Calculated properties

DFT (LDA) predicts that triclinic Mg₂Hg₄Te₃Se₃ (No. 1) (remark: doubtful: it includes the strain energy of another functional's geometry) has an alloy formation enthalpy from the Imm2 parent compounds MgHg₂Te₃ and MgHg₂Se₃ of 21.76 meV atom⁻¹.